Calculated properties

Crystal & Symmetry & System & Theory & Bandgap computed using the RPBE functional [eV] \\
\hline
Ge2 In1 Ni3 & P6/mmm, hexagonal & compare: mixture & RPBE & 0.00 \\